{"formula": "reaction (Cp)* → CHCHCHCHCH* on Al-terminated Ni2Al3(10-11)", "xc": "RPBE//rev-vdW-DF2", "ETS − EIS, with the adsorbed reactant as initial state [eV]": 1.69}
{"formula": "ordered Hf0.5Zr0.5O2", "sg": "Pc", "case": "substitutional F impurity at the O site adjacent to a substitutional Si impurity at the Hf site, polar orthorhombic phase, Hf and Zr in alternate (001) planes, charge 0, spin 1/2, on the O site with 2 Hf and 1 Zr at a mean 2.11 Å, about C1 symmetry, nucleus: Hf with 7 O at 2.03 to 2.26 Å, 3.39 Å from the atom with the most spin", "xc": "PBEsol on HSE06 geometries", "remark": "this charge is never the stable one; the isotropic part lacks core polarization", "Hf-177 isotropic HFCC [MHz]": 18.0, "¹⁷⁷Hf anisotropic hyperfine parameter b (A∥ = a + 2b) [MHz]": 1.09}
{"formula": "reaction AlI3* → AlI2* + I* on Al-terminated θ-CuAl2(001) precovered with 2.2 Me-amd per nm²", "case": "1.83 nm² cell, Me-amd: N,N'-dimethylacetamidinate", "xc": "harmonic transition-state theory on r2SCAN+rVV10//rev-vdW-DF2", "remark": "the same calculation in rev-vdW-DF2 missed its lab check on clean surfaces' barriers; the layer rearranges into a higher form than its reference, and a lower one may exist; the layer has a lower arrangement that the search missed; may be too fast, as any rise to the separated fragments isn't counted", "log10 of the forward rate coefficient in s⁻¹ at 200 °C": 8.7, "log10 of the forward rate coefficient in s⁻¹ at 300 °C": 9.3, "log10 of the forward rate coefficient in s⁻¹ at 400 °C": 9.8}
{"formula": "tetragonal SrTiO3", "sg": "I4/mcm", "case": "Os on Ti's site, charge +2, spin 1, about C1 symmetry, nucleus: O with 2 Ti at 1.87 to 2.05 Å and 2 Sr at 2.69 to 2.70 Å, 4.29 Å from the atom with the most spin", "xc": "r2SCAN on HSE06 geometries", "remark": "some of the distortion may be the host's own", "nuclear quadrupole coupling constant of ¹⁷O [MHz]": -0.78, "N↑ − N↓ in the atom's Voronoi cell [electrons]": 0.009}